Simulation summary

Formula; Space group; Case; Method; Remark; Result
anatase-type TiO2; -; coherent (001) epitaxy on CaRuO3, no misfit relaxation, film symmetry I41/amd; r2SCAN+rVV10; not checked against measurements; "average bond length dav of Ti 1.953 Å; shortest Ti–ligand distance 1.945 Å; CN_eff(Ti) 6; maximum deviation of titanium from its ideal crystallographic position 0.00 Å; maximum deviation of oxygen from its ideal crystallographic position 0.02 Å"
free-standing (100) slab of tetragonal (P42/nmc) Hf0.5Zr0.5O2 with 8 cation layers; -; orientation referred to a 3.6 Å × 3.6 Å × 5.2 Å cell, cation planes alternately Hf and Zr, 3 surface O per 37 Å² on each face replaced with 2 F apiece; r2SCAN+rVV10; "not checked against measurements; it may have no barrier to the lower form; rough, as the bare film leaves this phase; only metastable"; E_sub per substitution of 2 F for one O on the pristine slab, using HF and producing H2O (negative when energetically favoured) -1.837 eV
Ti(OH)3–OTi(OH)3 + H2O (aqueous Ti–O cleavage assisted by NH3, TiO2 cluster model); -; extra explicit H2O: 3, etchant: 1 mol/L, reaction type: hydrolysis; PBE0-D3(BJ)/SMD//B3LYP-D4; "this method missed its lab check; the change with temperature is unreliable; the metal has fewer neighbors than in many solids, so may react far more easily than its film; the metal may hold too few waters; ωB97M-V's barriers on metals are below measured ones; forms with a further bridge, which can be much lower, were left out"; log10 of the pseudo-first-order Eyring rate constant per bond in s⁻¹ at 80 °C and 1 mol/L etchant 6.1
In-Ga-Zn oxide (amorphous, 2:1:1 metal atomic ratio); -; "Zn atom (bonded to 4 O; 2.73 Å from the defect) at interstitial H (charge -1; as a hydroxyl; nearest metals Ga at 2.4 Å, Zn at 2.5 Å, In at 2.6 Å, Zn at 2.7 Å and Ga at 3.1 Å)"; HSE06 on r2SCAN geometries; "such values missed their lab check; a learned potential made the glass; metals trap two of the electrons, and in HSE06 such forms are almost never as stable as charge +1; includes a lasting rearrangement of the glass"; C_Q (e²qQ/h) of ⁶⁷Zn -11.6 MHz
atomic fluorine adsorbed on Ti5Si3(0001) exposing both Si and Ti atoms; -; -; rev-vdW-DF2; the program warned about an electronic state; shortest F–Ti bond length between adsorbate and surface 2.11 Å
cubic BAs; -; chromium atom occupying a boron lattice site (Cr_B), defect conc. 1E20/cm³, zero charge, 3 unpaired e⁻; r2SCAN + T-matrix and Boltzmann transport; "this method missed its lab check; leaves out scattering by the defect's spin or reorientation; rough, as an atom is too loosely held to be harmonic"; "lattice thermal conductivity κL at room temperature for a boundary mean free path of 20 nm 16.2 W/mK; lattice thermal conductivity κL at room temperature for a boundary mean free path of 100 nm 36.0 W/mK; lattice thermal conductivity κL at room temperature for a boundary mean free path of 1000 nm 54.5 W/mK"
rock salt Zn0.67Mg0.33O with uncompensated vacancies on 6.25% of the O sites; -; relaxed lattice parameters and positions (zero stress), one Zn32Mg16O45 SQS, no configurational averaging; DFT-r2SCAN; the same calculation in r2SCAN+rVV10 missed its lab check; total energy relative to the wurtzite structure 96.0 meV per formula unit
a-InZnO (In:Zn = 1:1); -; "H that isn't a hydroxyl's at interstitial H (charge 0; with a neutral H atom or a hole on O)"; DFT-r2SCAN; "a learned potential made the glass; such forms are almost never the stable ones; most sites ionize in HSE06"; "¹H hyperfine Fermi contact term (10-site average) 671 MHz; lowest ¹H A_iso among 10 sites 454 MHz; isotropic part of the ¹H hyperfine tensor (highest value among 10 sites) 811 MHz; standard deviation (1σ) of the ¹H isotropic hyperfine coupling constant over 10 sites 125 MHz"
substitutional Si at a lattice site 4.5 Å below the stepped Rh(211) surface; -; -; BEEF-vdW on rescaled rev-vdW-DF2 geometries; the same calculation in rev-vdW-DF2 missed its lab check on pure metals; ΔE_sub (Si from Si(s), Rh to Rh(s)) -1.15 eV
S segregant at the Σ11 (332)[1-10] STGB in fcc Cu; -; one solute per 1.20 nm² of boundary area; RPBE; only its sign in r2SCAN was checked against measurements; Rice-Wang embrittlement energy per solute atom, signed negative for embrittlers and positive for cohesion enhancers, solute at its lowest-energy site on either fracture surface -1.60 eV
single-electron reduction of the [Ru(C3H2O4)(H2O)4]⁺ cation to its neutral form in water; -; ligand, in any protonation state: malonate; r2SCAN-D4/SMD//B3LYP-D4 with no outer waters and a literature proton hydration energy; "the same calculation in ωB97M-V/SMD missed its lab check; the method's mean absolute error on like measurements is 0.26 V"; standard half-cell reduction potential versus SHE -0.19 V
Si; -; substitutional aluminum impurity adjacent to a substitutional indium impurity (Al_Si–In_Si), energetically preferred configuration in each charge state; DFT-HSE06; -; "relaxation volume in charge state -1 with the Fermi level at the valence band maximum 16.8 Å^3; trace of the relaxation volume tensor for q = -1, EF at the CBM 19.6 Å^3; dE_f/dε_∥ ((001) biaxial strain, tension positive, charge state -1, EF = E_VBM) -129 meV/%; rate of change of the formation energy with uniaxial-stress tensile strain along [110], q = -1, Fermi energy at the valence band edge, lowest value over orientations -89 meV/%; formation energy change per unit tensile strain under [110] uniaxial stress, highest value over orientations, q = -1, EF at the valence band maximum -32 meV/%"
gas-phase dissociative electron attachment e⁻ + InMe(NMe3) → In(NMe3)⁻ + CH3; -; -; r2SCAN-D4//ωB97X-D3(BJ); not checked against measurements; thermodynamic threshold energy at 0 K 1.87 eV
SiH2Cl2* ⟶ SiHCl2* + H* at the Si-terminated (011) facet of PtSi (lattice constants b < a < c); -; -; harmonic transition-state theory on RPBE//rev-vdW-DF2; -; "log10 of the reverse rate constant in s⁻¹ at 300 °C, per site at unit coverages -1.1; log10 of the reactive sticking coefficient at 300 °C -8.3"
Ge; -; lattice vacancy (V_Ge), total spin moment of 1 μB in the -1 charge state and 2 μB in the -2 charge state, with a metastable structure in the -1 charge state; HISS; the spin is unsure; "configuration-coordinate difference ΔQ between the q = -1 and q = -2 equilibrium geometries 2.91 amu^½ Å; largest atom displacement on changing charge state, -1/-2 0.27 Å"
otherwise unpassivated GaN(10-10) surface; -; "reaction Al(CH3)3(g) + NH2* → NH(Al(CH3)2)* + CH4(g) (exchange with a surface group; the two bonds swap partners) at a surface Ga atom, neighbouring N atom carrying H, lateral cell area 1.32 nm²"; transition-state theory on rev-vdW-DF2//r2SCAN+rVV10; not checked against measurements; "log rate (base 10, s⁻¹ per free site) with the gas at 1 Torr as the initial state, at 700 °C 1.4; log rate (base 10, s⁻¹ per free site) with the gas at 1 Torr as the initial state, at 900 °C 1.2; log rate (base 10, s⁻¹ per free site) with the gas at 1 Torr as the initial state, at 1100 °C 1.0; log10 k (s⁻¹) for barrier crossing from the adsorbed state, 700 °C 5.7; log10 k (s⁻¹) for barrier crossing from the adsorbed state, 900 °C 7.2; log10 k (s⁻¹) for barrier crossing from the adsorbed state, 1100 °C 8.2"
cleavage of NH* to H* + N* on Mo(110) predosed to a coverage of 7.1 NH/nm²; -; surface cell area 1.12 nm²; rev-vdW-DF2; "the layer has a lower arrangement that the search missed; the layer rearranges into a higher form than its reference, and a lower one may exist; the search may have missed a lower arrangement of the layer"; "breaking N-H bond distance at the TS 1.42 Å; abs(ν_imag) at the TS, rigid slab 1299 cm^-1; Bader charge on the adsorbate in the transition state (net) -1.19 e; ZPE(TS) − ZPE(reactant state) -0.17 eV"
reaction 1/2 [CoCl2]2(g) + HCHO(g) → Co(s) + CO(g) + 2 HCl(g); -; -; ωB97M-V with measured sublimation enthalpies; this method missed its lab check; ΔH_rxn(298 K) -0.25 eV
amorphous InGaZnO4; -; "O atom (bonded to 2 Ga and 1 Zn; 3.93 Å from the defect) at an O vacancy holding one H (charge +1; as H on metal; the missing O was bonded to 1 Ga and 3 Zn; nearest metals Zn at 1.8 Å, Zn at 1.9 Å, Zn at 2.6 Å, Ga at 3.0 Å and In at 3.4 Å)"; HSE06 on r2SCAN geometries; "such values missed their lab check; a learned potential made the glass"; ¹⁷O quadrupole coupling constant (C_Q) 3.64 MHz
elementary step Ti(C2H5)Cl3* → TiCl3* + C2H5* on Al-terminated γ-phase TiAl(110); -; -; harmonic transition-state theory on RPBE//rev-vdW-DF2; may include the slab's own magnetism; log10 of the reverse rate constant in s⁻¹ at 300 °C, per site at unit coverages 7.6
reaction SiF2(NiPr2)(g) + e⁻ → SiF2(g) + NiPr2⁻(g); -; -; r2SCAN-D4//ωB97X-D3(BJ); not checked against measurements; thermodynamic threshold energy at 0 K 1.46 eV
wurtzite GaN with Mg on 16.7% of the cation sites and Hf on 16.7% of the cation sites; -; (0001) film at +2% biaxial strain, one quasi-random Ga32Mg8Hf8N48 cell; DFT-r2SCAN; not checked against measurements; "unit-cell dimension a 3.350 Å; c lattice parameter 5.129 Å"
NH2/NH-terminated amorphous Si3N4 (4.3 NH2/nm², 4.3 NH/nm²); -; "reaction [C2H3O2]* + MoF6 → F* + [C2H3O2]MoF5 at a full inhibitor layer of acetic acid (bound by AcOH + NH2* → C2H3O2* + NH3; 4.3 per nm²), 1.16 nm² supercell, gas pressure 10 Pa"; transition-state theory on r2SCAN+rVV10; "not checked against measurements; from a constrained structure, not a true saddle; its edge-sharing tetrahedra may be unusually reactive; one patch of a glass that a learned potential made; the slab has a lower form; with estimated vibrations"; "log₁₀ of the Arrhenius prefactor for the surface reaction starting from the adsorbed state, in s⁻¹, at 400 °C 11.2; decadic logarithm of the rate coefficient in s⁻¹ for reaction out of the adsorbed state at 400 °C 3.4"
Ta2AlC; P6_3/mmc; copper diffusing by the vacancy mechanism, on the Al sublattice, in a pair with one Al vacancy; HSE06 on r2SCAN geometries; "not checked against measurements; a hybrid on so coarse a k-mesh is unreliable in a metal; activation energies built on it missed their lab check"; migration barrier within the (001) plane 0.71 eV